| formula | space group | case | functional | remark | mixing energy [meV/atom] | interaction parameter [eV per shared site] | density [g/cm³] | volume above Vegard's law [%] |
|---|---|---|---|---|---|---|---|---|
| Sn₀.₆₁₉S₀.₃₈₁O₂ | P4₂/mnm, No. 136 | random substitutional alloy | r²SCAN | The cell didn't keep the structure that is given, since its atoms moved up to 1.0 Å from their sites, so its values are those of a distorted form; Its mixing energy is beyond any such alloy's, so the calculation probably failed | -286.5 | -3.645 | 5.09 | 12.2 |